{"compound": "Zr6MnSn2", "space_group": "P-62m", "system": "at 2 GPa", "method": "hybrid DFT (HSE06)", "mean atomic volume [Å^3/atom]": 21}
{"compound": "Na2PdNiH6", "space_group": "P-3m1", "method": "DFT (PBEsol)", "mean atomic volume [Å^3/atom]": 11}